First-principles data

Within HSE, Bi1 Ir4 Sb3 Se4 (R3) is found to have a calculated energy band gap of 1.6 eV.
Within r²SCAN, Al2 N1 P1 (P3m1) is found to have a unit-cell edge length a of 3.487 Å and a c of 11.41 Å.
SrCa3AgPd3 (Pmm2) was studied in r²SCAN (remark: doubtful), where its mixing energy relative to SrCa$_{3}$Pd$_{4}$ and SrCa$_{3}$Ag$_{4}$ in the P4/mmm structure equals -12.40 meV atom⁻¹.
Within r2SCAN-L, Ga on the Si site (site 4 of 5) in C8 Si5 Ta3 (Pm) (1 out of 10) is found to have an electronic density of states near the Fermi level (within about 0.4 eV) of 0.358 states/eV per atom.
Within HSE, the (110) surface of ScZrZn$_{2}$ intermetallic (Fm$\bar{3}$m) (7.0 Å thick) (remark: doubtful: it includes the strain energy of another functional's geometry) is found to have a surface energy γ of 1.6 J/m^2.
A neutral vacancy on the Te sublattice (site 2 of 3) in ordered CdSe$_{0.25}$Te$_{0.75}$ (Pc) (32 atoms per supercell, pure elements as reference) was studied in LDA (remark: doubtful: it includes the strain energy of another functional's geometry), where its energy of formation equals 2.8 eV.
Zr3SnO8 (P-43m) was studied in GGA-PBEsol, where its v$_{L}$ (polycrystal) equals 6.760 km s⁻¹, its S-wave velocity of the polycrystalline material equals 2.891 km s⁻¹ and its elastic-constant Debye temperature T$_{D}$ equals 436.8 K.
Within r²SCAN, Ag2 Cu1 Sb1 Se4(100) (I$\bar{4}$2m) (14.3 Å thick) is found to have an electronic density of states near the Fermi level (within about 0.2 eV) of 0.393 states/eV per atom.
The neutral Pt self-interstitial in hafnium platinum germanide HfPtGe (Pnma) (24 atoms per supercell, pure elements as reference) was studied in PET-MAD-S 1.6 (machine-learned potential), where its energy of formation equals 3.2 eV.
The (100) surface of Ni$_{3}$Al intermetallic (Pmmn) (6.1 Å thick) was studied in r2SCAN+rVV10, where its surface energy γ equals 2.4 J/m^2.
Ni on the Ir site in strontium calcium iridium silicide SrCaIr$_{2}$Si$_{2}$ (P4mm) (1 out of 8) was studied in HSE, where its substitution energy E$_{sub}$ equals 1.2 eV.
The (100) surface of tantalum molybdenum vanadium carbide Ta$_{4}$MoVC$_{6}$ (C2/m) (9.3 Å thick) was studied in HSE (remark: doubtful), where its electronic density of states near the Fermi level (within about 0.2 eV) equals 0.223 states/eV per atom.
A neutral vacancy on the F sublattice (4-fold site) in iron silver fluoride FeAg$_{3}$F$_{7}$ (Cmmm) (33-atom supercell) was studied in r2SCAN+rVV10 (remark: not the ground state), where its total magnetic moment per cell equals 13 μB and its largest local spin magnetic moment μ$_{spin}$ equals 4.136 μB.
Within OFR2, Y$_{2}$CoAl intermetallic (P4/mmm) is found to have a net magnetization of 0.2 μ_B/atom.
Within GGA-PBEsol, a neutral H interstitial in TlCdSbCl6 (P312) (27-atom cell) is found to have a displacement d$_{max}$ of the most displaced host atom of 0.958 Å.
Within GGA-PBEsol, a neutral Mo vacancy in TaMo2CN2 (P-6m2) (24-atom cell) is found to have an electronic density of states near the Fermi level (within about 0.4 eV) of 0.296 states/eV per atom.
Within HISS, a neutral vacancy on the Pd sublattice (14-fold site) in Pd$_{4}$Bi$_{3}$ intermetallic (I4/mmm) (35-atom supercell) is found to have an electronic density of states near the Fermi level (within about 0.4 eV) of 0.291 states/eV per atom.
the manganese bismuth sulfide MnBi$_{2}$S$_{4}$ (P$\bar{1}$) was studied in r²SCAN (remark: not the ground state), where its largest local spin magnetic moment μ$_{spin}$ equals 4.482 μB.
Within HSE, the (100) surface of Co$_{3}$Ni intermetallic (Pmmn) (6.0 Å thick) (remark: doubtful: it includes the strain energy of another functional's geometry) is found to have a surface energy γ of 1.6 J/m^2.
Mg2 Se4 Te1 Zn3(11$\bar{2}$0) (R3m) (8.2 Å thick) was studied in HSE, where its calculated direct band gap equals 2.955 eV.
Within PBEsol+DMFT, the (100) surface of Cr2B (I4/mcm) (10.2 Å film) is found to have a maximum long-time d-shell magnetic moment in the paramagnetic phase of 3.811 μB and a max. instantaneous d moment of 4.000 μB.
Pb on the Sn site (next to 2 Ge and 2 Si) in Ge4 Si1 Sn1 (P1) (1 out of 4) was studied in optPBE-vdW (remark: doubtful: it includes the strain energy of another functional's geometry), where its substitution energy E$_{sub}$ equals 0.7 eV.
The (100) surface of cesium lead bromide Cs$_{2}$PbBr$_{4}$ (C2/m) (12.5 Å thick) was studied in HSE, where its surface energy γ equals 0.1 J/m^2.
The (110) surface of Sc$_{4}$RhGa$_{3}$ intermetallic (P4/mmm) (11.6 Å thick) was studied in HSE, where its work function Φ equals 4.0 eV.
The (010) surface of NiAuSn$_{4}$ intermetallic (P2$_{1}$/c) (12.7 Å thick) was studied in r2SCAN+rVV10, where its surface energy γ equals 0.7 J/m^2.
YW4Cu3O12 (Im-3) was studied in EV93, where its electronic density of states near the Fermi level (within about 0.4 eV) equals 0.466 states/eV per atom.
The (110) surface of ZrNbMn2 (Fm-3m) (6.5 Å film) was studied in PBEsol+DMFT, where its maximum long-time d-shell magnetic moment in the paramagnetic phase equals 1.895 μB, its max. instantaneous d moment equals 2.677 μB and its quasiparticle mass enhancement factor m*/m$_{b}$ equals 2.836.
the scandium manganese lead silicide Sc$_{4}$Mn$_{4}$PbSi$_{3}$ (I4mm) was studied in r2SCAN+rVV10, where its electronic density of states near the Fermi level (within about 0.4 eV) equals 0.639 states/eV per atom, its spin polarisation of the electronic states near the Fermi level equals -18.89 %, its largest local spin magnetic moment μ$_{spin}$ equals 3.773 μB and its mixing energy relative to ScMnPb and ScMnSi in the P4/nmm structure equals 64.47 meV atom⁻¹.
Al1 Ge1 O3 (P$\bar{3}$1m) was studied in HSE, where its Hill shear modulus equals 78.87 GPa, its Hill Young's modulus E$_{H}$ equals 200.5 GPa, its elastic constant C$_{11}$ equals 336.1 GPa, its elastic constant C$_{12}$ equals 92.03 GPa, its elastic constant C$_{13}$ equals 68.54 GPa and its elastic constant C$_{33}$ equals 216.8 GPa.
Within r²SCAN, As substituting for Se (next to 3 Ag, 1 Bi and 2 Sb) in Ag2BiSbSe4 (Imma) (1 in 16) is found to have a substitution energy E$_{sub}$ of 0.9 eV.
Within PBEsol+D3, H3 Li1 O2 (C2/m) is found to have a conduction-band effective mass of 0.55 mₑ.
Within MS1, a neutral vacancy on the Te sublattice (site 1 of 6) in cadmium mercury zinc telluride Cd$_{3}$Hg$_{2}$ZnTe$_{6}$ (P1) (36 atoms per supercell, pure elements as reference) (remark: doubtful: it includes the strain energy of another functional's geometry) is found to have an energy of formation of 1.8 eV.